formula	system	functional	remark	base-10 logarithm of the desorption rate constant in s⁻¹ at 200 °C	base-10 logarithm of the desorption rate constant in s⁻¹ at 300 °C	base-10 logarithm of the desorption rate constant in s⁻¹ at 400 °C
Co(iPr-amd)2 adsorbed on Si-terminated CoSi2(111)	iPr-amd: N,N'-diisopropylacetamidinate	detailed balance with unit sticking on optB88-vdW//rev-vdW-DF2	the same calculation in rev-vdW-DF2 missed its lab check on binding energies	-7.1	-2.0	1.6
SiH4 adsorbed on Si-terminated IrSi(011) (axes b < a < c)	-	detailed balance with unit sticking on rev-vdW-DF2	this method missed its lab check on binding energies; some starts fell apart, so it may be short-lived	11.6	11.9	12.0
CH3C(CH2)OH adsorbed on the Rh(211) surface	-	detailed balance with unit sticking on RPBE//rev-vdW-DF2	the same calculation in rev-vdW-DF2 missed its lab check on binding energies	10.6	11.8	12.6
IrF3 adsorbed on the Ir(211) surface	-	detailed balance with unit sticking on rev-vdW-DF2	this method missed its lab check on binding energies; some starts fell apart, so it may be short-lived	-29.6	-21.3	-15.5